Simulation summary

- YZrRu2 [Fm-3m]: r²SCAN interband part of Im ε(ω) at a photon energy of 0.5 eV 15, interband part of Im ε(ω) at a photon energy of 0.75 eV 14, interband part of Im ε(ω) at a photon energy of 1 eV 7.7, interband part of Im ε(ω) at a photon energy of 1.25 eV 20, interband part of Im ε(ω) at a photon energy of 1.5 eV 26, interband part of Im ε(ω) at a photon energy of 2 eV 16
- Mg2IrZn3 [R-3m]: r²SCAN interband part of Im ε(ω) at a photon energy of 0.5 eV 41, interband part of Im ε(ω) at a photon energy of 0.75 eV 29, interband part of Im ε(ω) at a photon energy of 1 eV 24, interband part of Im ε(ω) at a photon energy of 1.25 eV 23, interband part of Im ε(ω) at a photon energy of 1.5 eV 23, interband part of Im ε(ω) at a photon energy of 2 eV 19
- Ti2TaAlC2 [P63/mmc]: r²SCAN interband part of Im ε(ω) at a photon energy of 3 eV 15, interband part of Im ε(ω) at a photon energy of 5 eV 12
- LaCuAuSi2 [I-4m2]: r²SCAN interband part of Im ε(ω) at a photon energy of 3 eV 15, interband part of Im ε(ω) at a photon energy of 5 eV 9.7